First-principles data

Q: What does r2SCAN give for rhombohedral KZn4P3 (space group R-3m)?
A: The splitting of the top two valence bands is 0.00 eV.

Task: estimate the r²SCAN+rVV10 result for monoclinic CsLiTlBr3 (space group P2_1/m).
Answer: average volume per atom 38.4 A^3/atom